Simulation summary

DFT-r2SCAN predicts that KLiMgTe2 [I-4m2] has a shear modulus of 7 GPa and a modulus of elasticity in tension of 20 GPa.
DFT-HSE06 gives LaBe2H7 [P1] a theoretical band gap of 3.9 eV.
r²SCAN+rVV10 predicts that CsAlGe3O8 [P-3m1] has a D_calc of 4.17 g/cm³, an energy above the convex hull of competing phases of 74 meV atom⁻¹ and an E_coh per atom of 5.20 eV per atom.
DFT-r2SCAN gives BiPO4 (bismuth phosphate) [I-42m] a D_calc of 6.56 g/cm³, an energy above the convex hull of competing phases of 35 meV atom⁻¹ and an E_coh per atom of 4.89 eV per atom. Measurements on BiPO4 (P21/m) find a density of 6.323 g/cm³.
DFT-r2SCAN predicts that PaAl2 [P6_3/mmc] has an E_form of -0.3 eV per atom.
r²SCAN0 predicts that MgSiF6 [P312] has a theoretical direct gap Eg^dir of 11.94 eV, a D_calc of 2.68 g/cm³ and an energy above the convex hull of competing phases of 107 meV atom⁻¹.
DFT-HSE06 predicts that Cs2SrH4 [I4/mmm] has a theoretical direct gap Eg^dir of 3.85 eV.
DFT-r2SCAN predicts that SrPdSi3 [I4mm] has an atomic volume of 19 A^3/atom.
r²SCANh predicts that Fe2O(AsO4) [I4_1/amd] has an E_form of -1.6 eV per atom.
r²SCAN+U predicts that Rb2CrO3 [C2/c] has a D_calc of 4.41 g/cm³ and an energy above the convex hull of competing phases of 12 meV atom⁻¹.
DFT-r2SCAN gives NaCr2O3 [R-3m] an E_form of -2.2 eV per atom.
DFT-r2SCAN gives Ca2ReTcO6 [P-1] a magnetization M of 0.0 μ_B/atom.